Simulation summary

tetragonal BaAl2PtSi (I4mm) by PET-OMAD-S (machine-learned potential) → lowest optical phonon at the zone centre (negative if imaginary) 99.76 cm⁻¹
orthorhombic Hg3SeTe2 (Imm2) by WC → calculated band gap 0.00 eV
La3Hf2ScGa6 (Cmmm) by PET-MAD-S 1.6 (machine-learned potential) → volume 22.2 Å³/atom
CdHg3ZnSe5 (Imm2) by PBEsol → volume 27.3 Å³/atom
orthorhombic RbHS (Cmcm), under 6 GPa by r2SCAN → volume 19.4 Å³/atom
tetragonal MoCu4Al3 (P4/mmm), fixed MoRu4Al3 cell by r²SCAN+rVV10 → density of states within about 0.2 eV of the Fermi level 0.453 states/eV per atom, spin polarisation near the Fermi level 40.19 %, largest spin moment on one atom 1.090 μB
tetragonal YFeSi (P4/nmm) by vdW-DF-cx → calculated band gap 0.00 eV
tetragonal KNaOsO4 (I-4) by WC → volume 19.4 Å³/atom
cubic VPd3 (Pm-3m) by SevenNet-0 (machine-learned potential) (remark: not the ground state) → lowest optical phonon at the zone centre (negative if imaginary) 45.52 cm⁻¹
orthorhombic Rb2Ga2SiGe (Amm2) by r2SCAN → volume 29.5 Å³/atom
Sc3Ru3BP2 (P-62m) by PET-OMat-S (machine-learned potential) (remark: without LO-TO splitting) → highest zone-center phonon 465 cm-1
cubic Co3Al (Fm-3m) by r2SCAN → volume 11.3 Å³/atom
FeB-type MnB (Pnma), -1% biaxial strain in the (100) plane by PET-OMat-S (machine-learned potential) (remark: without LO-TO splitting) → highest zone-center phonon 772 cm-1
Y2ZrZn (P4mm), on the lattice of Sc2ZrZn by PBEsol → resistivity from phonons at 300 K (in the basal plane) 59.17 μΩ cm, resistivity from phonons at 300 K (along c) 96.94 μΩ cm, electron-phonon coupling constant λ 0.958, electrons' mean free path at 300 K 2.086 nm
hexagonal Ni2SnSb (P-6m2), +2.4% equibiaxial strain in (0001) by r2SCAN → resistivity from phonons at 300 K (in the basal plane) 6.012 μΩ cm, resistivity from phonons at 300 K (along c) 15.99 μΩ cm, electron-phonon coupling constant λ 0.264, electrons' mean free path at 300 K 13.66 nm
orthorhombic LaNi2PC (Cmcm) by HSE06 → lowest optical phonon at the zone centre (negative if imaginary) 104.3 cm⁻¹